Relaxed structures from a DFT study of the etch step (*Si)3CH + I(g) → (*Si)3C• + HI(g) (I• taking H) on 4H-SiC(000-1), with one H on each top C atom

They can include metastable forms and reference structures, such as a clean host or a free molecule. Learned potentials proposed many of the starting structures, and made any amorphous part.

A slab (C48H24ISi48, net moment 1 μB), relaxed in r2SCAN+rVV10 with the first 36 atoms held:
121
Lattice="10.6518 0 0 -5.3259 9.2248 0 0 0 27.5" pbc="T T F"
H 0 0 6
H 5.326 0 6
H 2.663 1.537 6
H 7.989 1.537 6
H 0 3.075 6
H 5.326 3.075 6
H -2.663 4.612 6
H 2.663 4.612 6
H 0 6.15 6
H 5.326 6.15 6
H -2.663 7.687 6
H 2.663 7.687 6
Si 0 0 7.491
Si 5.326 0 7.491
Si 2.663 1.537 7.491
Si 7.989 1.537 7.491
Si 0 3.075 7.491
Si 5.326 3.075 7.491
Si -2.663 4.612 7.491
Si 2.663 4.612 7.491
Si 0 6.15 7.491
Si 5.326 6.15 7.491
Si -2.663 7.687 7.491
Si 2.663 7.687 7.491
C 3.551 0 8.114
C 8.877 0 8.114
C 0.888 1.537 8.114
C 6.214 1.537 8.114
C -1.775 3.075 8.114
C 3.551 3.075 8.114
C 0.888 4.612 8.114
C 6.213 4.612 8.114
C -1.775 6.15 8.114
C 3.551 6.15 8.114
C -4.438 7.687 8.114
C 0.888 7.687 8.114
Si 0.889 1.535 10.006
Si 6.214 1.536 10.006
Si -1.774 3.073 10.006
Si 3.551 3.074 10.006
Si 0.889 4.611 10.006
Si 6.214 4.611 10.005
Si -1.774 6.148 10.005
Si 3.552 6.148 10.006
Si -4.437 7.686 10.006
Si 0.889 7.686 10.006
Si -1.774 9.223 10.006
Si 3.552 9.223 10.006
C 0 0 10.64
C 5.326 0 10.641
C 2.663 1.537 10.641
C 7.989 1.537 10.641
C 0 3.074 10.641
C 5.325 3.075 10.639
C -2.663 4.612 10.639
C 2.663 4.612 10.641
C 5.326 6.149 10.639
C 0 6.15 10.639
C -2.662 7.687 10.639
C 2.663 7.687 10.641
Si 2.665 1.533 12.527
Si 7.992 1.532 12.527
Si 0.003 3.069 12.527
Si 5.328 3.07 12.525
Si -2.66 4.608 12.525
Si 2.666 4.608 12.527
Si 0.003 6.146 12.525
Si 5.329 6.145 12.526
Si -2.661 7.682 12.526
Si 2.666 7.683 12.527
Si -5.323 9.22 12.527
Si 0.002 9.22 12.527
C -0.887 1.535 13.158
C 4.439 1.535 13.157
C 1.776 3.073 13.157
C 7.101 3.072 13.152
C -0.885 4.611 13.152
C 4.439 4.61 13.155
C -3.549 6.147 13.151
C 1.777 6.148 13.157
C -0.885 7.686 13.155
C 4.439 7.685 13.155
C -3.55 9.223 13.154
C 1.777 9.223 13.157
Si 7.099 3.075 15.048
Si -0.887 4.614 15.048
Si 7.101 0.001 15.054
Si -0.888 1.537 15.056
Si 4.437 1.538 15.054
Si 1.774 3.076 15.054
Si 4.441 4.614 15.052
Si -3.55 6.148 15.05
Si 1.775 6.151 15.054
Si -0.89 7.686 15.052
Si 4.441 7.684 15.053
Si -3.55 9.221 15.053
C 2.663 1.535 15.645
C 7.989 1.538 15.645
C -0.001 3.075 15.645
C 5.328 3.073 15.644
C -2.659 4.606 15.628
C 2.665 4.611 15.645
C 0 6.148 15.644
C 5.328 6.147 15.637
C -2.662 7.685 15.637
C 2.665 7.686 15.645
C -5.325 9.222 15.645
C 0 9.222 15.644
H 2.662 1.531 16.746
H 7.986 1.549 16.746
H -0.009 3.083 16.746
H 5.341 3.082 16.745
H -2.645 4.581 16.733
H 2.67 4.611 16.745
H -0.014 6.14 16.745
H 5.356 6.134 16.738
H -2.664 7.653 16.738
H 2.669 7.685 16.746
H -5.318 9.211 16.745
H -0.003 9.219 16.745
I 7.374 5.66 19.1

A slab (C48H24ISi48, net moment 0.1 μB), relaxed in r2SCAN+rVV10 with the first 36 atoms held:
121
Lattice="10.6518 0 0 -5.3259 9.2248 0 0 0 27.5" pbc="T T F"
H 0 0 6
H 5.326 0 6
H 2.663 1.537 6
H 7.989 1.537 6
H 0 3.075 6
H 5.326 3.075 6
H -2.663 4.612 6
H 2.663 4.612 6
H 0 6.15 6
H 5.326 6.15 6
H -2.663 7.687 6
H 2.663 7.687 6
Si 0 0 7.491
Si 5.326 0 7.491
Si 2.663 1.537 7.491
Si 7.989 1.537 7.491
Si 0 3.075 7.491
Si 5.326 3.075 7.491
Si -2.663 4.612 7.491
Si 2.663 4.612 7.491
Si 0 6.15 7.491
Si 5.326 6.15 7.491
Si -2.663 7.687 7.491
Si 2.663 7.687 7.491
C 3.551 0 8.114
C 8.877 0 8.114
C 0.888 1.537 8.114
C 6.214 1.537 8.114
C -1.775 3.075 8.114
C 3.551 3.075 8.114
C 0.888 4.612 8.114
C 6.213 4.612 8.114
C -1.775 6.15 8.114
C 3.551 6.15 8.114
C -4.438 7.687 8.114
C 0.888 7.687 8.114
Si 0.888 1.536 10.006
Si 6.215 1.536 10.006
Si -1.775 3.074 10.006
Si 3.551 3.074 10.006
Si 0.888 4.611 10.006
Si 6.214 4.611 10.006
Si -1.774 6.149 10.006
Si 3.551 6.149 10.006
Si -4.437 7.686 10.006
Si 0.889 7.686 10.006
Si -1.774 9.224 10.006
Si 3.552 9.223 10.006
C 0 0 10.641
C 5.326 0 10.641
C 2.662 1.538 10.641
C 7.989 1.537 10.64
C 0 3.075 10.64
C 5.326 3.075 10.639
C -2.663 4.613 10.639
C 2.662 4.613 10.64
C 0 6.15 10.64
C 5.326 6.15 10.64
C -2.663 7.688 10.64
C 2.663 7.688 10.641
Si 2.665 1.534 12.527
Si 7.991 1.535 12.526
Si 0.002 3.072 12.527
Si 5.328 3.072 12.526
Si -2.661 4.61 12.526
Si 2.666 4.61 12.527
Si 0.002 6.147 12.527
Si 5.328 6.147 12.526
Si -2.661 7.684 12.527
Si 2.665 7.685 12.527
Si -5.324 9.222 12.527
Si 0.002 9.222 12.527
C 1.776 -0.001 13.157
C 7.102 0 13.157
C -0.887 1.537 13.157
C 4.438 1.536 13.154
C 1.776 3.074 13.157
C 7.102 3.074 13.152
C -0.886 4.612 13.153
C 4.438 4.612 13.153
C -3.55 6.15 13.153
C 1.776 6.149 13.157
C -0.887 7.687 13.157
C 4.438 7.687 13.155
Si 1.774 0.001 15.055
Si 7.099 0.005 15.055
Si 4.438 1.542 15.051
Si 9.761 1.541 15.055
Si 1.774 3.078 15.055
Si 7.098 3.08 15.051
Si -0.892 4.615 15.051
Si 4.439 4.615 15.052
Si 7.098 6.15 15.052
Si 1.774 6.152 15.054
Si -0.891 7.689 15.055
Si 4.438 7.688 15.053
C -0.001 0.001 15.645
C 5.325 0.001 15.644
C 2.663 1.538 15.644
C 7.987 1.54 15.644
C -0.001 3.076 15.644
C 5.325 3.074 15.634
C -2.662 4.613 15.632
C 2.664 4.613 15.645
C 0 6.15 15.644
C 5.325 6.151 15.638
C -2.664 7.686 15.645
C 2.663 7.689 15.645
H 5.325 0.008 16.745
H 2.669 1.54 16.745
H 7.979 1.555 16.745
H -0.007 3.08 16.745
H 5.336 3.087 16.737
H 2.677 4.612 16.745
H 7.975 4.611 16.736
H -0.006 6.146 16.745
H 5.337 6.133 16.74
H -2.671 7.673 16.746
H 2.667 7.686 16.745
H 5.325 9.221 16.745
I 6.344 4.49 19.088
